1. bare Ir(111), ordered monolayer of C6H6O (R-OH → RO* + ½ H2, R = phenyl), 5.24 molecules per nm², 2 per cell: optB88-vdW on rev-vdW-DF2 geometries (remark: this kind of calculation missed its lab check; such changes were mostly too negative; noisy by about 0.05 eV) change in work function on coating -1.49 eV